Calculated properties

Co(0001) with an adatom, added Co atom (originally bonded to 3 Co) carrying 2 Cl and 1 CO, 1.31 nm² cell by r2SCAN+rVV10 (remark: a state may be metastable) → Bader net atomic charge (NAC) of Co 0.58 e, total net charge on the ligands (Bader) -1.82 e, outward displacement Δz of the cobalt atom 0.08 Å, minimum Co-surface bond length 2.25 Å, number of surface atoms still bonded to the Co atom 4
tetragonal SnO, point defect Co_Sn by r2SCAN+rVV10 → Bader charge of the Co atom in charge state 0 1.22 e
2H-WS2 (P6_3/mmc), point defect Co_W by r2SCAN+rVV10 (remark: this charge state isn't settled) → Bader charge of the Co atom in charge state +1 0.72 e, Bader charge of the Co atom in charge state 0 0.76 e, Bader charge of the Co atom in charge state -1 0.60 e
cubic BAs (F-43m), Co on B's site by r²SCAN → Bader charge of the Co atom in charge state +1 0.20 e, Bader charge of the Co atom in charge state 0 0.23 e